With LDA, we obtain for 1T-RhTe$_{2}$ (remark: doubtful: it includes the strain energy of another functional's geometry) a heat of formation of -0.42 eV atom⁻¹. Calculations on HfSSe (space group P3m1) with PBE (remark: doubtful: it includes the strain energy of another functional's geometry) yield a heat of formation of -1.46 eV atom⁻¹. Calculations on spinel CdCr2Se4 (space group Fd-3m) with MACE-MPA-0 (machine-learned potential) yield a heat of formation of -0.57 eV atom⁻¹. Calculations on Nb4AsP3 (space group Cm) with PBE yield a heat of formation of -0.94 eV atom⁻¹. Calculations on RbGeCl$_{3}$ (space group P2$_{1}$/m) with MS2 (remark: doubtful: it includes the strain energy of another functional's geometry) yield a heat of formation of -1.42 eV atom⁻¹. With PBEsol, we obtain for Hf4CP4 (space group I4/mmm) a heat of formation of -0.50 eV atom⁻¹. With rVV10, we obtain for BiSbSe2Te (space group R3m) a heat of formation of -0.24 eV atom⁻¹. With LDA, we obtain for an ultrathin sheet of ScSbSe$_{2}$Te (space group R3m) (1L nanosheet) a heat of formation of -0.88 eV atom⁻¹. Calculations on SrRuO$_{3}$ (space group I4/mcm) with r2SCAN (remark: doubtful: it includes the strain energy of another functional's geometry) yield a heat of formation of -2.04 eV atom⁻¹. With PET-OMat-S+D3(BJ) (machine-learned potential), we obtain for HgMg$_{3}$S$_{2}$Te$_{2}$ (space group P3m1) a heat of formation of -0.87 eV atom⁻¹. Calculations on an ultrathin sheet of ordered AlTe$_{0.5}$Se$_{0.5}$ with PBE (remark: doubtful: it includes the strain energy of another functional's geometry) yield a heat of formation of -0.53 eV atom⁻¹. With PBE+D3, we obtain for LuLaTe$_{6}$ (space group Amm2) (remark: doubtful: it includes the strain energy of another functional's geometry) a heat of formation of -0.94 eV atom⁻¹. Calculations on BiSbTe$_{3}$ (space group R3m) with LDA (remark: doubtful: it includes the strain energy of another functional's geometry) yield a heat of formation of -0.15 eV atom⁻¹. Calculations on ScVAs$_{2}$Br$_{2}$ (space group Pm) with PET-OMat-S (machine-learned potential) (remark: doubtful: it includes the strain energy of another functional's geometry) yield a heat of formation of -0.70 eV atom⁻¹. Calculations on Zn$_{2}$PBr (space group R3m) with PBE+D3(BJ) yield a heat of formation of -0.41 eV atom⁻¹. Calculations on SrB$_{4}$S$_{7}$ (space group Pmn2$_{1}$) with MACE-MPA-0 (machine-learned potential) yield a heat of formation of -0.72 eV atom⁻¹. Calculations on ZrTiGe2O8 (space group Immm) with PBEsol yield a heat of formation of -2.47 eV atom⁻¹. Calculations on SnGeSi$_{4}$ (space group Imm2) with PBEsol yield a heat of formation of 0.09 eV atom⁻¹. With optB86b-vdW, we obtain for GeO$_{2}$ (space group R32) (remark: doubtful: it includes the strain energy of another functional's geometry) a heat of formation of -1.58 eV atom⁻¹. Experiment gives GeO2 (phase not stated) a formation enthalpy of -580 kJ/mol (298 K). With r2SCAN, we obtain for seifertite (SiO$_{2}$) a heat of formation of -2.82 eV atom⁻¹. When SiO2 (cristobalite) is measured, the formation enthalpy is -909.5 kJ/mol (298 K, marked uncertain). With PET-OMat-S (machine-learned potential), we obtain for Zr$_{2}$TiC$_{3}$ (space group Immm) a heat of formation of -0.84 eV atom⁻¹. Calculations on an ultrathin sheet of Nb$_{2}$W$_{2}$MoS$_{10}$ (space group Cm) (1L nanosheet) with MACE-MPA-0 (machine-learned potential) (remark: doubtful: it includes the strain energy of another functional's geometry) yield a heat of formation of -0.92 eV atom⁻¹. With PBE, we obtain for CsK$_{3}$I$_{2}$Br$_{2}$ (space group I4/mmm) a heat of formation of -1.69 eV atom⁻¹. Calculations on InGaPSb (space group Pmc2$_{1}$) with r2SCAN yield a heat of formation of -0.30 eV atom⁻¹.